Calculated properties

Task: estimate the HISS result for a Si dangling bond (backed by two Si and one Ge, a model of the Pb1 centre) near the interface of SiO2 on Si0.75Ge0.25(001) strained to Si (1.0 Å into the Si0.75Ge0.25 from interface 1, total charge 0, reaction: Si-H + H′2 → Si-H′ + HH′) (remark: one path at one site in one model; the same calculation in HSE06 missed its lab check).
Answer: energy of the reaction's starting structure, taking the isolated uncharged passivated site plus H₂ in vacuum as zero 0.12 eV, transition state (TS) energy with the non-interacting neutral passivated defect and H₂ gas molecule as the reference 2.93 eV and ΔE of the final state (reference: passivated site alone at q = 0 and free H₂) 0.01 eV

Q: What does HSE06 give for an Ga3≡N• dangling bond near the Si₃N₄/polar GaN interfaces (0.9 Å into the GaN from interface 2, the N face, (000-1), of GaN against Si3N4, total charge 0, reaction: N-H + H′2 → N-H′ + HH′) (remark: one path at one site in one model; not checked against measurements)?
A: The energy of the reaction's starting structure, taking the isolated uncharged passivated site plus H₂ in vacuum as zero is 0.21 eV and the ΔE of the final state (reference: passivated site alone at q = 0 and free H₂) is 0.89 eV.

Q: What does HISS give for a two-Si-backed N dangling-bond trap near the Si₄O₅N₂-on-Si(001) interface (3.7 Å into the amorphous Si4O5N2 from interface 2, total charge 0, reaction: N-H + H′2 → N-H′ + HH′) (remark: one path at one site in one model; not checked against measurements)?
A: The energy of the reaction's starting structure, taking the isolated uncharged passivated site plus H₂ in vacuum as zero is -0.01 eV, the transition state (TS) energy with the non-interacting neutral passivated defect and H₂ gas molecule as the reference is 3.57 eV and the ΔE of the final state (reference: passivated site alone at q = 0 and free H₂) is 0.14 eV.

Task: estimate the HISS result for a two-Si-backed N dangling-bond trap near the Si₂N₂O-on-Si(001) interface (4.6 Å into the amorphous Si2N2O from interface 1, total charge 0, reaction: N-H + H′2 → N-H′ + HH′) (remark: one path at one site in one model; not checked against measurements).
Answer: energy of the reaction's starting structure, taking the isolated uncharged passivated site plus H₂ in vacuum as zero 0.52 eV, transition state (TS) energy with the non-interacting neutral passivated defect and H₂ gas molecule as the reference 2.42 eV and ΔE of the final state (reference: passivated site alone at q = 0 and free H₂) 0.52 eV

Task: estimate the r²SCAN result for a Si dangling bond (backed by three O) near the interface of SiO2 on Si(001) (model 2) (2.6 Å into the amorphous SiO2 from interface 1, total charge 0, reaction: Si-H + H′2 → Si-H′ + HH′) (remark: one path at one site in one model; the same calculation in HSE06 missed its lab check).
Answer: energy of the reaction's starting structure, taking the isolated uncharged passivated site plus H₂ in vacuum as zero -0.03 eV, transition state (TS) energy with the non-interacting neutral passivated defect and H₂ gas molecule as the reference 2.71 eV and ΔE of the final state (reference: passivated site alone at q = 0 and free H₂) 0.00 eV

Q: What does r2SCAN+rVV10 give for an O dangling bond (backed by one Ge) near the interface of GeO2 on Ge(001) (5.0 Å into the amorphous GeO2 from interface 2, total charge 0, reaction: O-H + H′2 → O-H′ + HH′) (remark: one path at one site in one model; not checked against measurements)?
A: The energy of the reaction's starting structure, taking the isolated uncharged passivated site plus H₂ in vacuum as zero is -0.14 eV, the transition state (TS) energy with the non-interacting neutral passivated defect and H₂ gas molecule as the reference is 2.63 eV and the ΔE of the final state (reference: passivated site alone at q = 0 and free H₂) is -0.14 eV.

Task: estimate the RPBE result for an O dangling bond (one Hf back-bond) near the a-HfO₂/1L-WS₂ interface (1.4 Å into the amorphous HfO2 from interface 1, total charge 0, reaction: O-H + H′2 → O-H′ + HH′) (remark: one path at one site in one model; not checked against measurements).
Answer: energy of the reaction's starting structure, taking the isolated uncharged passivated site plus H₂ in vacuum as zero 0.43 eV and ΔE of the final state (reference: passivated site alone at q = 0 and free H₂) 0.51 eV

Task: estimate the HSE06 result for an N-Ga2Al dangling bond near the polar Al₀.₂₅Ga₀.₇₅N/Si₃N₄ interfaces (1.0 Å into the Al0.25Ga0.75N from interface 2, the N face, (000-1), of Al0.25Ga0.75N against Si3N4, total charge 0, reaction: N-H + H′2 → N-H′ + HH′) (remark: one path at one site in one model; an end point may not be fully relaxed; not checked against measurements).
Answer: energy of the reaction's starting structure, taking the isolated uncharged passivated site plus H₂ in vacuum as zero 0.88 eV

Q: What does r²SCAN give for a Si dangling bond (backed by two C and one N) near the interface of nitrided SiO2 on 4H-SiC(11-20) (0.6 Å into the 4H-SiC from interface 1, total charge 0, reaction: Si-H + H′2 → Si-H′ + HH′) (remark: one path at one site in one model; an end point may not be fully relaxed; the same calculation in HSE06 missed its lab check)?
A: The energy of the reaction's starting structure, taking the isolated uncharged passivated site plus H₂ in vacuum as zero is 0.48 eV, the transition state (TS) energy with the non-interacting neutral passivated defect and H₂ gas molecule as the reference is 2.57 eV and the ΔE of the final state (reference: passivated site alone at q = 0 and free H₂) is 0.80 eV.